Computed values

crystal  case  theory  remark  increase in s-electron count within the atomic sphere relative to the same atom without the defect
a-InGaZnO$_{4}$  Ga atom (with a share of the trapped electrons; neighbours O at 1.85, 1.86 and 1.93 Å; nearest metal Zn at 2.55 Å; 3.03 Å from the defect) at interstitial H (charge -1; as a hydroxyl; nearest metals Zn at 2.5 Å, Zn at 2.5 Å, Ga at 2.7 Å, In at 2.9 Å and Ga at 3.0 Å)  r2SCAN meta-GGA  a learned potential made the glass; it may ionize in a larger cell; metals trap two of the electrons, and in HSE06 such forms are almost never as stable as charge +1  0.11